First-principles data

ordered GeS0.5Te0.5 (Pmc21), isolated sheet, 1 monolayer / rVV10 / direction-averaged hole mass m_h (harmonic mean): 0.359 m0
As2S2Se (P21/c) / HSE06+D3 (remark: doubtful) / direction-averaged hole mass m_h (harmonic mean): 0.851 m0
FrLiHgSe2 (I-4m2) / HSE06 / direction-averaged hole mass m_h (harmonic mean): 0.433 m0
MgHgCd6S4Se4 (Pm) / r2SCAN / direction-averaged hole mass m_h (harmonic mean): 0.341 m0 / energy relative to the composition-weighted average of HgCd3S2Se2 and MgCd3S2Se2 in their R3m forms: 0.487 meV per atom
Br4Cl4LiMn2Na3 (Pm) / HLE16 (remark: doubtful) / direction-averaged hole mass m_h (harmonic mean): 3.981 m0
Li2B2SeS3 (C2) / PBEsol / direction-averaged hole mass m_h (harmonic mean): 0.446 m0 / Hill shear modulus: 35.02 GPa / E_Hill: 89.72 GPa / highest Gamma-point phonon wavenumber of the calculated cell: 687.5 cm-1 / energy relative to the composition-weighted average of LiBSe2 and LiBS2 in their I-42d forms: 1.662 meV per atom / Poisson's ratio ν_H in the Hill approximation: 0.281
Ba2Li2S5Zr (C2/m) / r2SCAN / direction-averaged hole mass m_h (harmonic mean): 0.685 m0
Ge2SnSi3C6 (P1) / HSE06 / direction-averaged hole mass m_h (harmonic mean): 0.365 m0
CdHgSe8Zn6 (Cm) / r2SCAN / direction-averaged hole mass m_h (harmonic mean): 0.337 m0
Ag4SiGeSe2Te4 (Cm) / r2SCAN (remark: doubtful: the gap is so narrow that the bands may be inverted) / direction-averaged hole mass m_h (harmonic mean): 0.618 m0
Cl6GeMnTl2 (R-3) / HISS (remark: not the ground state) / direction-averaged hole mass m_h (harmonic mean): 0.498 m0 / largest atomic spin magnetic moment: 4.584 μ_B
AuBaScSe3 (P21/m) / r2SCAN / direction-averaged hole mass m_h (harmonic mean): 0.390 m0